First-principles data

The reaction 1/2 Cl2(g) → Cl(surface) on initially clean RuAl(110) after adsorption of 8.0 Cl atoms per nm² (1.00 nm² surface cell) was studied in rev-vdW-DF2//r2SCAN+rVV10 (remark: r2SCAN+rVV10 missed its lab check; r2SCAN+rVV10's magnetism here may be an artefact), where its mean reaction energy between zero coverage and this coverage equals -2.19 eV and its mean differential reaction energy over the coverage step from 4.0 per nm² to this coverage equals -2.12 eV. The reaction HCl(g) → HCl(surface, split or whole) on H-saturated Si(110) (one H bonded to each top Si atom) after 0.8 HCl per nm² have been adsorbed (1.25 nm² surface cell) was studied in HSE06//r2SCAN+rVV10 (remark: r2SCAN+rVV10 missed its lab check on metals; a rebuilt layer, which a real surface needn't reach), where its mean reaction energy between zero coverage and this coverage equals -0.20 eV. The reaction O(surface) + F2(g) → 2 F(surface) + 1/2 O2(g) on initially clean amorphous HfO2 with 2.5 O atoms per nm² each replaced by 2 F (1.20 nm² surface cell) was studied in r2SCAN+rVV10 (remark: not checked against measurements; a rebuilt layer, which a real surface needn't reach; one patch of a glass that a learned potential made), where its mean reaction energy between zero coverage and this coverage equals -5.62 eV. The reaction 1/2 H2(g) → H(surface) on initially bare CoSi2(111), ending in a Si-Co-Si trilayer, after adsorbing 3.6 H per nm² (1.10 nm² surface cell) was studied in RPBE//r2SCAN+rVV10 (remark: not checked against measurements), where its mean reaction energy between zero coverage and this coverage equals -0.40 eV and its mean differential reaction energy over the coverage step from 0.9 per nm² to this coverage equals -0.40 eV. Within HSE06//r2SCAN+rVV10, the reaction Cl(g) → Cl(surface) on initially clean InP(110) after adsorption of 4.1 Cl atoms per nm² (1.47 nm² surface cell) (remark: r2SCAN+rVV10 missed its lab check on metals; a rebuilt layer, which a real surface needn't reach) is found to have a mean reaction energy between zero coverage and this coverage of -3.09 eV. Within rev-vdW-DF2//r2SCAN+rVV10, the reaction 1/2 F2(g) → F(surface) on MoS2 monolayer with an F adatom density of 5.7 nm⁻² (1.40 nm² surface cell) (remark: not checked against measurements; a rebuilt layer, which a real surface needn't reach; its electronic state is in doubt) is found to have a mean reaction energy between zero coverage and this coverage of -1.79 eV and a mean differential reaction energy over the coverage step from 2.9 per nm² to this coverage of -2.31 eV. The reaction OH(surface) + HF(g) → F(surface) + H2O(g) on hydroxylated wurtzite ZnO(0001) with 5.6 bridging OH per nm², in which 3.7 OH per nm² have been swapped for F (1.08 nm² surface cell) was studied in r2SCAN+rVV10 (remark: not checked against measurements; the polar slab has an unscreened field), where its mean reaction energy between zero coverage and this coverage equals -0.43 eV and its mean differential reaction energy over the coverage step from 1.9 per nm² to this coverage equals -0.37 eV. Within r2SCAN+rVV10, the reaction H2O(g) → O(surface) + H2(g) on Al(110) slab, initially bare, with O surface coverage of 26.7 atoms per square nanometre (0.90 nm² surface cell) (remark: this method missed its lab check; a rebuilt layer, which a real surface needn't reach) is found to have a mean reaction energy between zero coverage and this coverage of -2.69 eV. Within rev-vdW-DF2//r2SCAN+rVV10, the reaction OH(surface) + 1/2 F2(g) → F(surface) + 1/2 O2(g) + 1/2 H2(g) on 4H-SiC(0001) surface with one OH on every topmost Si atom, after substitution of F for 12.2 OH per nm² (0.98 nm² surface cell) (remark: r2SCAN+rVV10 missed its lab check on metals; a rebuilt layer, which a real surface needn't reach; on the hexagonally stacked one of this polytype's two terraces; the starting surface has a lower form) is found to have a mean reaction energy between zero coverage and this coverage of -0.50 eV. The reaction HCl(g) → HCl(surface, split or whole) on hydroxylated α-Al2O3(0001) with 15.3 bridge-bonded OH per nm², after HCl adsorption of 5.8 per nm² (1.37 nm² surface cell) was studied in HSE06//r2SCAN+rVV10 (remark: not checked against measurements), where its mean reaction energy between zero coverage and this coverage equals -0.44 eV and its mean differential reaction energy over the coverage step from 4.4 per nm² to this coverage equals -0.34 eV. The reaction N(g) → N(surface) on Ni(100) slab, initially bare, with N surface coverage of 4.2 atoms per square nanometre (0.96 nm² surface cell) was studied in rev-vdW-DF2//r2SCAN+rVV10 (remark: r2SCAN+rVV10 missed its lab check; its electronic state is in doubt), where its mean reaction energy between zero coverage and this coverage equals -6.27 eV. Within rev-vdW-DF2//r2SCAN+rVV10, the reaction F(g) → F(surface) on W(110) slab, initially bare, with F surface coverage of 3.5 atoms per square nanometre (0.85 nm² surface cell) (remark: r2SCAN+rVV10 missed its lab check) is found to have a mean reaction energy between zero coverage and this coverage of -5.10 eV.